crystal & case & functional & mean transverse normal strain [%] \\
\hline
anti-K2NiF4-type K$_{4}$OBr$_{2}$ & +2% [110] uniaxial strain & r2SCAN & -0.553 \\